First-principles data

## SnGe3 (tin germanide) (P-4m2), (001) biaxial strain, ε∥ = +1%, ε⊥ = 0
r²SCAN results
mean distance to the nearest neighbour: 2.547 Å
shortest distance from Sn to its first shell of neighbours: 2.635 Å
longest distance from Sn to its first shell of neighbours: 2.635 Å

## W3As4 (tungsten arsenide) (I4/mmm)
SevenNet-0 (machine-learned potential) results
remark: doubtful: it relaxed to a cell whose proportions differ from the given one's by over 8%
volume: 16.3 Å³/atom

## Cu2 Ge1 Mg1 Se1 Te3 (Cm)
GGA-PBEsol results
bulk modulus: 54 GPa

## intermetallic MnNi5 (Cmmm), shear strain of +2.25% between the [100] and [010] directions
HISS results
magnetic moment: 1.54 μB/atom

## TlCdRhBr6 (thallium cadmium rhodium bromide) (P312)
GGA-PBEsol results
formation energy: -0.78 eV/atom

## Ti4NbVSi4 (titanium niobium vanadium silicide) (P4/m)
WC results
density of states within about 0.4 eV of the Fermi level: 0.571 states/eV per atom

## CaGeTe2 (P4/mmm)
LDA results
hole mass (harmonic mean over directions): 0.113 m_e
shear modulus (Hill average): 30.41 GPa
Young's modulus (Hill average): 76.65 GPa
elastic constant C11: 95.67 GPa
elastic constant C12: 51.65 GPa

## intermetallic BaNi3Li2 (P6/mmm)
AM05 results
density of states within about 0.2 eV of the Fermi level: 0.467 states/eV per atom

## EuCuGe3 (europium copper germanide) (I4mm)
GGA-PBEsol results
density: 7.670 g/cm³
mean distance to the nearest neighbour: 2.564 Å
lattice constant a: 4.397 Å
lattice constant c: 9.706 Å
mean distance from the Eu site to its 18 nearest neighbours: 3.345 Å

## thortveitite-type Y2Si2O7, (100) plane strained biaxially by +1.5%
HSE06+BSE results
refractive index at 589 nm with excitons: 1.845
experimental value: unstrained Y2Si2O7 (phase not stated): refractive index 1.744 (at 589 nm, greatest principal value)

## intermetallic Ti2Sn (P-62m)
GGA-PBEsol results
formation energy: -0.25 eV/atom

## PdSeO4 (C2/c), +3.6% uniaxial strain along [100]
DD-RSH-CAM results
calculated band gap: 5.43 eV

## BiMoN3 (bismuth molybdenum nitride) (Pmc21), lattice parameters set to YMoN3 values
PET-OMat-S+D3(BJ) (machine-learned potential) results
remark: without LO-TO splitting
highest zone-center phonon: 890 cm-1

## ZnTe (zinc telluride) (P6422), (11-20) plane strained biaxially by -2.4%
HSE06 results
strain normal to the (11-20) plane: 1.988 %

## VNbWC3 (vanadium niobium tungsten carbide) (I4mm), +0.5% strain applied along the [100] axis
r²SCAN results
lowest optical phonon at the zone centre (negative if imaginary): 132.5 cm⁻¹

## intermetallic RuNiAl2 (Fm-3m)
PET-OMat-S (machine-learned potential) results
bulk modulus: 179 GPa